Calculations on a (110) slab of WV2HfN2 (P4mm, No. 99) (4.3 Å slab) with r2SCAN yield a calculated band gap of 0.00 eV.
Calculations on Ga2Zn2SrBa2 (R-3m, No. 166) with HSE06 yield a calculated band gap of 0.00 eV.
Calculations on cadmium tin arsenide (CdSnAs2) (P-4m2, No. 115) with HSE06 yield a calculated band gap of 0.00 eV. Measurements on CdSnAs2 (chalcopyrite, I-42d) find a band gap of 0.26 eV (0 K).
With r2SCAN, we obtain for a (110) slab of TiHfGe4 (C2/m, No. 12) (5.9 Å slab) a calculated band gap of 0.00 eV.